First-principles data

When Sr$_2$Mg$_3$Ga$_2$ (C2/m) is calculated with r²SCAN, the width of hyperbolic range is 0.00 eV and the mean interband ε2 from 800 to 2500 nm is 35.
We ran r²SCAN on BaZn13 (Fm-3c) and found that its nearest neighbours (Zn–Zn) is 2.57 Å and its nearest neighbours (Ba–Zn) is 3.55 Å.
When BiNi$_2$Te$_3$ (P$\bar{3}$m1) is calculated with r2SCAN+rVV10, the permittivity at 633 nm (ε1) is -8.6 and the permittivity at 633 nm (ε2) is 22.
We ran r²SCAN on Ca$_2$Mg$_7$ (R$\bar{3}$m) and found that its reflectance (450 nm) is 74 %, its reflectance (550 nm) is 76 %, its reflectance (633 nm) is 78 % and its reflectance (650 nm) is 78 %.
When Na$_3$FeRh$_2$O$_6$ (C2/m) is calculated with r2SCAN+U shifted to the HSE06 gap, the refractive index at long wavelengths is 2.22, the electronic permittivity is 4.93, the refractive index at 589 nm is 2.34, the birefringence at long wavelengths is 0.307, the birefringence at 589 nm is 0.393 and the Abbe number is 11.
When La$_2$NiPt$_3$In$_2$ (P3m1) is calculated with r²SCAN (remark: metallic, and in good metals electrons carry most of the heat), the bulk over shear modulus is 2.49, the longitudinal sound speed is 3.34 km/s, the transverse sound speed is 1.71 km/s, the mean sound speed is 1.91 km/s, the Debye temperature is 204 K and the minimum lattice thermal conductivity is 0.48 W/(m K).
When LaIr$_4$B$_4$ (P4$_2$/n) is calculated with r²SCAN, the states at Fermi level with spin-orbit coupling is 0.25 per eV per atom and the cohesive energy with spin-orbit coupling is 6.64 eV/atom.
When Sr$_2$Ni$_4$InGe$_3$ (P$\bar{4}$m2) is calculated with r²SCAN, the mean Bader basin volume (Sr) is 17.4 Å³, the mean Bader basin volume (Ni) is 16.1 Å³, the mean Bader basin volume (In) is 20.2 Å³ and the mean Bader basin volume (Ge) is 20.2 Å³.
When AgFeF5 (C2/c) is calculated with r2SCAN+U, the effective density of valence states at 300 K is 6.8e+19 per cm³, the distance to the next valence band of its spin is 0.31 eV and the distance to the valence top of the other spin is 0.19 eV.
We ran r²SCAN on Ti$_4$CrSi$_3$ (I4/mcm) and found that its bulk modulus is 142 GPa.
When Rb3SmDy2Se6 (C2/m) is calculated with r2SCAN+rVV10 (remark: 4f levels left out), the theoretical least direct gap is 2.67 eV.
We ran r2SCAN+rVV10 on Li$_2$MgGeBr$_6$ (R3) and found that its volume is 24.8 Å³/atom.